DFT results

Q: What does LAK give for a neutral Pb-on-Si antisite (site 4 of 4) in PbSi4C5 [R3m] (30-atom cell)?
A: The computed widest gap near the Fermi level is 0.812 eV and the computed gap between filled and empty levels is 0.812 eV.